First-principles data

We ran r2SCAN+U on VNbO₄ (space group P2/c) and found that its mass-specific isochoric heat capacity at 298 K is 0.536 J g⁻¹ K⁻¹.